With DFT-LDA, we obtain for a Va_Si^{0} center in rutile-type SiO2 (supercell size: 24 atoms) (remark: doubtful: the moment doesn't fit the electron count, so bands are partly filled on this k-mesh) a net spin magnetisation per cell of 2.719 μ_B and a maximum site-projected spin moment of 0.432 μ_B.

With PBE+D3(BJ), we obtain for a neutral W vacancy (next to 3 S and 3 Se) in W2SSe3 (P3m1) (24-atom cell) (remark: doubtful) a net spin magnetisation per cell of 0.375 μ_B and a maximum site-projected spin moment of 0.059 μ_B.

With DFT (PBE), we obtain for a Fe_Ga center in wurtzite GaAs (with 25% iron) (remark: doubtful: the moment doesn't fit the electron count, so bands are partly filled on this k-mesh) a net spin magnetisation per cell of 3.469 μ_B and a maximum site-projected spin moment of 2.926 μ_B.

With DFT (PBE), we obtain for a Sb_S center (site 2 of 3) in CdZn5S3Se3 (No. 156) (substitution level 1/9) (remark: doubtful: the moment doesn't fit the electron count, so bands are partly filled on this k-mesh) a net spin magnetisation per cell of 0.556 μ_B and a maximum site-projected spin moment of 0.245 μ_B.

Calculations on a H_i^{0} center in LiBr (No. 139) (+2% biaxial strain in the (001) plane, 32-atom supercell) with DFT (PBE) yield a net spin magnetisation per cell of 1 μ_B and a maximum site-projected spin moment of 0.206 μ_B.

Calculations on a Sb_Ga^{0} center (site 5 of 5) in InGa5As5Sb (No. 156) (supercell size: 36 atoms) with DFT (PBE) (remark: doubtful) yield a net spin magnetisation per cell of 0.269 μ_B and a maximum site-projected spin moment of 0.025 μ_B.

Calculations on a Va_Sc^{0} center in ScInGa2O6 (No. 146) (supercell size: 40 atoms) with DFT (PBEsol) yield a net spin magnetisation per cell of 2.999 μ_B and a maximum site-projected spin moment of 0.410 μ_B.

With PBE+D3(BJ), we obtain for a H_i^{0} center in WMoSe4 (No. 187) (supercell size: 24 atoms) (remark: doubtful) a net spin magnetisation per cell of 0.109 μ_B and a maximum site-projected spin moment of 0.024 μ_B.